First-principles data

[PBEsol+DMFT] CaInFeF₆ (space group P3m1): maximum PM-phase persistent d-shell moment = 4.837 Bohr magnetons, largest equal-time local magnetic moment of any d shell = 4.852 Bohr magnetons
[PBEsol+DMFT] MgCdRh2Ge (space group Cm): maximum PM-phase persistent d-shell moment = 0.042 Bohr magnetons, largest equal-time local magnetic moment of any d shell = 1.070 Bohr magnetons, quasiparticle mass enhancement 1/Z = 1.062
[PBEsol+DMFT] Pt₈NiPd (space group P4/m), (001) in-plane biaxial strain of -1.6%: maximum PM-phase persistent d-shell moment = 0.509 Bohr magnetons, largest equal-time local magnetic moment of any d shell = 1.056 Bohr magnetons, quasiparticle mass enhancement 1/Z = 1.207
[PBEsol+DMFT] Ni3Ga (space group Pm-3m): maximum PM-phase persistent d-shell moment = 0.166 Bohr magnetons, largest equal-time local magnetic moment of any d shell = 1.013 Bohr magnetons, quasiparticle mass enhancement 1/Z = 1.736
[PBEsol+DMFT] SrPd₂As₂ (space group I4/mmm): maximum PM-phase persistent d-shell moment = 0.015 Bohr magnetons, largest equal-time local magnetic moment of any d shell = 0.700 Bohr magnetons, quasiparticle mass enhancement 1/Z = 1.022
[PBEsol+DMFT] HfZrV₂Si₂ (space group I4mm): maximum PM-phase persistent d-shell moment = 0.189 Bohr magnetons, largest equal-time local magnetic moment of any d shell = 1.853 Bohr magnetons, quasiparticle mass enhancement 1/Z = 1.193
[PBEsol+DMFT] VZr₂Se₃S₃ (space group P1): maximum PM-phase persistent d-shell moment = 1.128 Bohr magnetons, largest equal-time local magnetic moment of any d shell = 1.971 Bohr magnetons, quasiparticle mass enhancement 1/Z = 2.056
[PBEsol+DMFT] Fe₄Ir (space group I4/m): maximum PM-phase persistent d-shell moment = 2.199 Bohr magnetons, largest equal-time local magnetic moment of any d shell = 2.574 Bohr magnetons
[PBEsol+DMFT] NbV₃Pd₈ (space group C2/m): maximum PM-phase persistent d-shell moment = 0.614 Bohr magnetons, largest equal-time local magnetic moment of any d shell = 2.078 Bohr magnetons, quasiparticle mass enhancement 1/Z = 1.398
[PBEsol+DMFT] AlB2-type niobium diboride (space group P6/mmm), (101̄0) in-plane biaxial strain of -1.6%: maximum PM-phase persistent d-shell moment = 0.042 Bohr magnetons, largest equal-time local magnetic moment of any d shell = 1.676 Bohr magnetons, quasiparticle mass enhancement 1/Z = 1.060
[PBEsol+DMFT] Ti₂CuZn (space group Cmmm): maximum PM-phase persistent d-shell moment = 0.480 Bohr magnetons, largest equal-time local magnetic moment of any d shell = 1.757 Bohr magnetons, quasiparticle mass enhancement 1/Z = 1.452
[PBEsol+DMFT] MnCoNi4 (space group Pmm2): maximum PM-phase persistent d-shell moment = 3.385 Bohr magnetons, largest equal-time local magnetic moment of any d shell = 3.582 Bohr magnetons
[PBEsol+DMFT] Ni₂VSi₃ (space group P4̄m2): maximum PM-phase persistent d-shell moment = 0.612 Bohr magnetons, largest equal-time local magnetic moment of any d shell = 1.988 Bohr magnetons, quasiparticle mass enhancement 1/Z = 1.449
[PBEsol+DMFT] ZrTiNbGa (space group Cmm2): maximum PM-phase persistent d-shell moment = 0.157 Bohr magnetons, largest equal-time local magnetic moment of any d shell = 1.755 Bohr magnetons, quasiparticle mass enhancement 1/Z = 1.106
[PBEsol+DMFT] TiAg2 (space group P6/mmm): maximum PM-phase persistent d-shell moment = 0.352 Bohr magnetons, largest equal-time local magnetic moment of any d shell = 1.731 Bohr magnetons, quasiparticle mass enhancement 1/Z = 1.295
[PBEsol+DMFT] GeCu₂O₄ (space group Fddd), (110) in-plane biaxial strain of +1%: maximum PM-phase persistent d-shell moment = 0.855 Bohr magnetons, largest equal-time local magnetic moment of any d shell = 0.939 Bohr magnetons